{"compound": "amorphous HfO₂ with a surface fluorine density of 6.7 nm⁻²", "system": "surface F atom (bonded to Hf; 1.8 Å below the adsorbate-free surface's top heavy atom) beside intact adsorbed ZnEt2, at a coverage of 0.84/nm²", "method": "r²SCAN ΔSCF on r²SCAN+rVV10 geometries", "remark": "its lab check passed, but had no case like this; one small patch, and a learned potential made the glass; the surface is metastable, as it has a lower form; a bond of the surface opens", "core-level F 1s binding energy (from the vacuum level of the adsorbate-free surface, calibrated to one measured line) [eV]": 690.26}
{"compound": "F-terminated Si(100)-(2×1) (one F per dimer atom)", "system": "F atom (in C4F5; bonded to C; F-C 1.35 Å) of reacted hexafluorobutadiene (split into C4F5 (on Si) and F (on Si)), at a coverage of 0.85/nm²", "method": "HSE06 ΔSCF on r²SCAN+rVV10 geometries", "remark": "its lab check passed, but had no case like this; other products may be lower", "core-level F 1s binding energy (from the vacuum level of the adsorbate-free surface, calibrated to one measured line) [eV]": 692.86}
{"compound": "AlN(0001) slab with three F adatoms per four first-layer Al atoms", "system": "surface F atom (bonded to Al; 0.1 Å below the adsorbate-free surface's top heavy atom; one of 4 alike) beside intact adsorbed H2S, at a coverage of 1.00/nm²", "method": "PBEsol ΔSCF on r²SCAN+rVV10 geometries", "remark": "its lab check passed, but had no case like this; the slab has an unscreened polarization field; the slab's own field lowers the top's lines by roughly 0.55 eV against the substrate's; a bond of the surface opens", "core-level F 1s binding energy (from the vacuum level of the adsorbate-free surface, calibrated to one measured line) [eV]": 690.57}